Simulation summary

HgIn2Se4 (mercury indium selenide) (space group P-42m, no. 111) / mBEEF / ΔE_f: -0.5 eV/atom
WNi2 (space group P6/mmm, no. 191) / BEEF-vdW / ΔE_f: 0.0 eV/atom
MgYPdCu (space group F-43m, no. 216) / r²SCAN / ΔE_f: -0.5 eV/atom
NaGeSb (space group P6_3mc, no. 186) / vdW-DF3-opt2 / ΔE_f: -0.2 eV/atom
Hg2ZnSTe2 (space group Cm) / PET-MAD-S 1.6 (machine-learned potential) / ΔE_f: -0.4 eV/atom
KLi2Ag2NBr2 (space group R-3m, no. 166) / GGA-PBEsol / ΔE_f: -0.5 eV/atom
Zr3In (space group Pmmm, no. 47) / HSE / ΔE_f: -0.2 eV/atom
Sr2MgI6 (space group C2/m) / vdW-DF3-opt1 / ΔE_f: -1.8 eV/atom
Ba4Te3Se (space group Pm-3m) / r2SCAN+D3(BJ) / ΔE_f: -2.2 eV/atom
Na2TeSOF4 (space group Cm, no. 8) / WC (remark: doubtful: it includes the strain energy of another functional's geometry) / ΔE_f: -1.8 eV/atom
SnSiO4 (space group I-4) / HSE / ΔE_f: -2.2 eV/atom
Sr2MgCrO6 (space group I4/m, no. 87) / HSE (remark: doubtful) / ΔE_f: -2.3 eV/atom
Fr2ZnH4 (space group I4/mmm, no. 139) / r2SCAN+SOC / ΔE_f: -0.1 eV/atom
SrMg4 (space group I4/m, no. 87) / GGA-PBEsol / ΔE_f: 0.0 eV/atom
ordered BeHgSe1.5Te0.5 (space group R3m, no. 160) / HSE / ΔE_f: -0.4 eV/atom
Sr2Pd2Ag (space group Immm, no. 71) / TM / ΔE_f: -0.4 eV/atom
ordered In0.5Al0.5YN2 (space group I-4, no. 82) / HSE / ΔE_f: -1.0 eV/atom
Ga6P2AsSb3 (space group P3m1, no. 156) / GGA-PBEsol / ΔE_f: -0.2 eV/atom
Ba4Sn2SeS7 (space group P1) / SCAN (remark: doubtful: it includes the strain energy of another functional's geometry) / ΔE_f: -1.7 eV/atom
BaMg2Zn2 (space group I4/mmm, no. 139) / GGA-PBEsol / ΔE_f: -0.1 eV/atom
CaGa3 (space group Pm-3m, no. 221) / PBEsol+D3(BJ) / ΔE_f: -0.4 eV/atom
HfNbSi2As2 (space group P4mm, no. 99) / WC / ΔE_f: -0.7 eV/atom
Zn2Ni3In (space group R-3m, no. 166) / GGA-PBEsol / ΔE_f: 0.1 eV/atom
MgAgBi (space group P6_3mc, no. 186) / SevenNet-0 (machine-learned potential) / ΔE_f: -0.1 eV/atom
Ta2TiFe3Co3Si3 (space group Imm2, no. 44) / GGA-PBEsol / ΔE_f: -0.6 eV/atom
tetragonal BaNi2P4 / LDA (remark: doubtful: it includes the strain energy of another functional's geometry) / ΔE_f: -0.8 eV/atom
BaSr3Mg2Sb4 (space group Cm) / r²SCAN / ΔE_f: -1.1 eV/atom
LiTiPtTl (space group F-43m, no. 216) / LDA / ΔE_f: -0.5 eV/atom
Bi2Se2Te (space group Immm, no. 71) / LDA / ΔE_f: -0.2 eV/atom [experiment: Bi2Se2Te (R-3m): formation enthalpy -128 kJ/mol]
Sc2TaPt3 (space group Immm, no. 71) / SevenNet-l3i5 (machine-learned potential) / ΔE_f: -1.0 eV/atom
Ta3Ru4Al (space group Cmmm, no. 65) / HSE (remark: doubtful: it includes the strain energy of another functional's geometry) / ΔE_f: -0.7 eV/atom
ordered Cd0.25Hg0.25Zn0.5Se (space group R3m, no. 160) / GGA-PBEsol / ΔE_f: -0.5 eV/atom